Simulation summary

Compound, Space group, System, Functional, Electron work function [eV]
ScInTe2(10-14) surface, R-3m, -, r2SCAN+rVV10, 3.6
V2Mo2C3(1 0 1) surface, C2/m, -, r2SCAN, 4.3
Ni4Si(1 3 1) surface, Cmmm, -, r2SCAN, 4.6
ErPd2Ge(2 0 1) surface, Pnma, -, r2SCAN, 4.0
BaNi3As2(1 1 1) surface, C2/m, no spin, r2SCAN, 3.4
Hf2CuSi4(1 0 1) surface, Cmcm, -, r2SCAN, 4.3
La2N(10-17) surface, R-3m, -, r2SCAN+rVV10, 2.6
Ca4Ni2CuC5, C2/m, "(100) surface, no spin", r2SCAN, 2.6
NiGeSb(0 0 1) surface, P21/c, no spin, RPBE, 4.3
Cu7Ag, Pmmm, (014) surface, r2SCAN, 4.8
SrPd2Al5, Immm, (001) surface, r2SCAN, 3.2
Hf3Si2(2 0 1) surface, P4/mbm, -, r2SCAN, 4.2
ErCu2Ge2(1 0 3) surface, I4/mmm, -, r2SCAN, 4.2
RbHgAs(0001) surface, P63/mmc, -, r2SCAN+rVV10, 1.3
Zr5NiSb9(0 0 1) surface, P4/n, no spin, r2SCAN, 4.9
L21-Ni2TiAl(3 3 1) surface, -, no spin, r2SCAN, 3.9
La5In2(1 1 0) surface, C2/c, -, r2SCAN, 2.7
L12 YPt3(2 2 1) surface, Pm-3m, -, r2SCAN, 4.1
LaNiSi2(1 3 1) surface, Cmcm, no spin, r2SCAN, 3.5
Zr3Al2N(1 0 0) surface, P4132, -, r2SCAN, 3.4
BaZnBi2(1 0 5) surface, I4/mmm, -, r2SCAN, 3.5
YHf2B6(0001) surface, P6/mmm, -, PBEsol, 3.1
ThWB4(1 1 0) surface, Cmmm, -, r2SCAN+rVV10, 4.0
TaVW, Imma, (013) surface, r2SCAN, 4.1
Ba2Rh2In, C2/c, (110) surface, r2SCAN+rVV10, 2.1
CuAsTe(0 1 1) surface, Pnma, -, r2SCAN, 5.0
Cu4Ga(1 2 1) surface, I4/m, -, r2SCAN, 4.8
TaNiP, Pnma, "(210) surface, no spin", r2SCAN, 4.4
Y2AsO(0001) surface, R-3m, -, r2SCAN+rVV10, 3.5
Y2NiAl4Ge2(0 0 1) surface, I4/mmm, no spin, r2SCAN, 2.7
Pd8Au2Tl(5 1 -1) surface, C2/m, -, r2SCAN, 5.1
BaLa4Ag5, P4/mmm, (105) surface, r2SCAN, 2.9